DFT results

α-cristobalite SiO2(101) with 4.9 single silanols per nm², C atom (in C10H23MoN3; bonded to 3 H and N) of the adsorbed product of the step O-Mo(NtBu)2(NMe2)* + O → O-Mo(NtBu)2(NMeCH2)* + OH (earlier: Mo(NtBu)2(NMe2)2 binds at O-H and loses NMe2 as HNMe2), coverage 0.61 per nm²; r2SCAN ΔSCF on r2SCAN+rVV10 geometries (remark: not checked against measurements; the product may have lower forms); core-level C 1s binding-energy shift (relative to C bonded to 3 H and N in gaseous Mo(NtBu)2(NMe2)2): 1.03 eV; initial-state part of the C 1s shift (relative to C bonded to 3 H and N in gaseous Mo(NtBu)2(NMe2)2): 1.56 eV; final-state (screening) part of the C 1s shift (relative to C bonded to 3 H and N in gaseous Mo(NtBu)2(NMe2)2): -0.53 eV
Ru(0001)-p(2×2)-O (θ = 1/4, hcp sites), C atom (bonded to H, 2 C and Co; one of 9 alike) of intact adsorbed CoCp2, coverage 0.99 per nm²; PBEsol ΔSCF on r2SCAN+rVV10 geometries (remark: not checked against measurements; the hole is probably overscreened in this small cell); XPS chemical shift of C 1s vs. C bonded to 4 H in CH<sub>4</sub>(g) (adsorbate-free surface work function added): -0.20 eV
(-111)-oriented monoclinic HfO<sub>2</sub> after surface hydroxylation (2.3 × 10¹⁴ terminal and 2.3 × 10¹⁴ bridging OH groups/cm²), C atom (in C13H17HfO; bonded to 3 H and O) of the adsorbed product of the step O-H* + Hf(MeCp)2Me(OMe) → O-Hf(MeCp)2(OMe)* + CH4, coverage 0.76 per nm²; r2SCAN ΔSCF on r2SCAN+rVV10 geometries (remark: not checked against measurements; the product may have lower forms); core-level C 1s binding-energy shift (relative to C bonded to 3 H and O in gaseous Hf(MeCp)2Me(OMe)): -0.42 eV; initial-state part of the C 1s shift (relative to C bonded to 3 H and O in gaseous Hf(MeCp)2Me(OMe)): 0.79 eV; final-state (screening) part of the C 1s shift (relative to C bonded to 3 H and O in gaseous Hf(MeCp)2Me(OMe)): -1.21 eV
SiO<sub>2</sub> (nitrided) on SiC (4H polytype, polar planes), C atom (bonded to 1 C at 1.69 Å and 3 Si at 1.91 to 1.96 Å; bonded to the added C; 6.3 Å into the 4H-SiC from the interface at the Si face (0001) of 4H-SiC) at C on Si's site (charge 0; 5.8 Å into the 4H-SiC from the interface at the Si face (0001) of 4H-SiC) in a stack; r2SCAN ΔSCF on HSE06 geometries (remark: atoms' shifts narrowly missed their lab check; one small model of the interface); ΔE<sub>B</sub>(C 1s) relative to the mean E<sub>B</sub> inside the 4H-SiC without the defect: 0.63 eV
O(2×1)/Mo(110) with threefold-hollow adsorption at θ_O = 0.5, C atom (bonded to 3 H and O) of intact adsorbed MeOH, coverage 0.89 per nm²; PBEsol ΔSCF on r2SCAN+rVV10 geometries (remark: not checked against measurements); core-level C 1s binding-energy shift (relative to C bonded to 3 H and O in gaseous MeOH, after adding the adsorbate-free surface's work function): -0.74 eV
pristine α-Al<sub>2</sub>O<sub>3</sub>(0001), C atom (bonded to 3 H and N; one of 4 alike) of intact adsorbed W(NtBu)2(NMe2)2, coverage 0.73 per nm²; PBEsol ΔSCF on r2SCAN+rVV10 geometries (remark: not checked against measurements); core-level C 1s binding-energy shift (relative to C bonded to 3 H and N in gaseous W(NtBu)2(NMe2)2): -0.05 eV
4H-SiC, W<sub>i</sub> defect, 4H polytype, charge 0, atom: C with 4 Si at 1.87 to 2.02 Å and 1 W at 2.33 Å, 2.3 Å from the defect; r2SCAN ΔSCF (remark: such values missed their lab check); carbon 1s core-electron binding energy minus its value at the same site in the defect-free lattice: 0.42 eV; C 1s core-level binding energy shift relative to the average over C sites in the perfect crystal: 0.45 eV; initial-state term of ΔE<sub>B</sub>(C 1s) (defective minus perfect crystal, same site): 0.67 eV; final-state term of the C 1s CLS (referenced to the equivalent site in the defect-free bulk): -0.25 eV
Si(100)-(2×1) with two Cl atoms per dimer, one at each end, C atom (in C8H24N4Zr; bonded to 3 H and N; one of 8 alike) of reacted Zr(NMe2)4 (split into C6H18ClN3Zr (with Cl from the slab, with no bond to the surface) and C2H6N (on Si)), coverage 0.85 per nm²; PBEsol ΔSCF on r2SCAN+rVV10 geometries (remark: not checked against measurements; other products may be lower); change in C 1s binding energy from that of C bonded to 3 H and N in tetrakis(dimethylamino)zirconium vapour: 0.18 eV